In_Zr substitutional defect in amorphous ZrB$_{2}$, unweighted average over sites
functional: r²SCAN
remark: a learned potential made the glass
q$_{Bader}$(In): 0.50 e
Bader volume of In: 17.1 Å^3
on-site magnetic moment of In: 0 μB
shortest interatomic distance from In: 2.42 angstrom

PdAl in P2$_{1}$3, no. 198, Al self-interstitial
functional: PBEsol + transition-state theory with r²SCAN vibrations
remark: the same calculation in r2SCAN missed its lab check on diffusion in compounds; its lowest form is Al on Pd's site plus Pd interstitial; the barrier is too low for transition-state theory
log10 of the defect diffusion coefficient in cm²/s at 300 °C: -3.9

amorphous In-Ga-O with In:Ga = 1:1, O atom (of a hydroxyl; neighbours Ga at 1.92 Å (which has 4 O), Ga at 1.98 Å (4 O); H at 0.977 Å; 0.98 Å from the defect) at interstitial H (charge +1; as a hydroxyl; nearest metals Ga at 2.4 Å, Ga at 2.5 Å, Ga at 2.5 Å, Ga at 2.6 Å and In at 3.2 Å)
functional: LAK with a full core hole on r²SCAN geometries
remark: such values missed their lab check; a learned potential made the glass
E$_{onset}$(with defect) − E$_{onset}$(without defect) for the same atom's O K-edge absorption: 1.69 eV
O K-edge XAS centroid shift vs. the same atom in the defect-free structure: 0.95 eV

the aqueous oxidation of the Si-C bond of Si(OH)2F-CH2SiH3 (a cluster model of SiC or SiCO) by H2O2 with F⁻, 3 further explicit waters, etchant at 1 mol/L, its parts already together, multistep oxidation
functional: ωB97M-V/C-PCM//B3LYP-D4
remark: this method missed its lab check; probably too high, as this functional overestimates saddles with a long O-O bond
Gibbs free energy barrier at 25 °C (largest rise from the reactants or any preceding minimum): 141.3 kJ/mol
log10 of the reaction rate per bond in 1/s from the Eyring equation at 25 °C with the preassociated etchant complex at 1 M: -12.0

ferroelectric orthorhombic HfO$_{2}$, complex of Zr incorporated on the Hf sublattice and a vacancy on the O sublattice, charge +1, spin 1/2, on the O site with 3 Hf at a mean 2.10 Å, about C1 symmetry, nucleus: Hf with 7 O at 2.04 to 2.26 Å, 6.43 Å from the atom with the most spin
functional: PBEsol on HSE06 geometries
remark: the electron may be partly the host's own
site spin magnetisation (Voronoi-cell integration): 0.006 electrons

corundum (Al$_{2}$O$_{3}$), complex of C incorporated on the O sublattice and Y incorporated on the Al sublattice, charge +3, C1 symmetry, local vibrational mode: the highest of 2, mainly a stretch of O-C
functional: r²SCAN
remark: its lab check passed, but had no case like this
harmonic isotope shift ν(¹³C) − ν(¹²C) for substitution of the defect C atom: -29.5 1/cm
harmonic wavenumber shift Δν for ¹⁸O-for-¹⁶O substitution at one oxygen atom 1.41 Å from the defect's carbon: -15.2 1/cm

non-crystalline In–Ga–Zn oxide with [In]:[Ga]:[Zn] = 5:1:6, In atom (bonded to 4 O; to 5 O without the defect; 2.40 Å from the defect) at an O vacancy (charge +2; the missing O was bonded to 2 In and 1 Ga; nearest metals Ga at 1.8 Å, In at 2.4 Å, In at 2.6 Å, Zn at 3.2 Å and In at 3.5 Å)
functional: r²SCAN
remark: not checked against measurements; a learned potential made the glass; without the cell's charged background, about 0.2 eV higher per unit of positive charge; with the core hole its sign may differ
In 1s XPS binding energy shift (initial-state approximation) referenced to the mean of all In sites in the defect-free film: 0.30 eV
ΔE$_{B}$(In 1s, initial state) with respect to the same site in the defect-free cell: 0.27 eV

gaseous Sn(tBu)(NMe2), name: (tert-butyl)(dimethylamido)tin
functional: binary-encounter-Bethe (BEB) theory on Hartree-Fock orbitals with an ωB97M-V threshold
remark: this method missed its lab check
peak electron-impact TICS: 22.9 Å²